{"formula": "BaB6", "sg": "Pm-3m, No. 221", "case": "strontium atom occupying a barium lattice site (SrBa), substitution level 1/4", "xc": "PBE+D3(BJ)", "remark": "doubtful: it includes the strain energy of another functional's geometry", "energy of substitution [eV]": -0.13}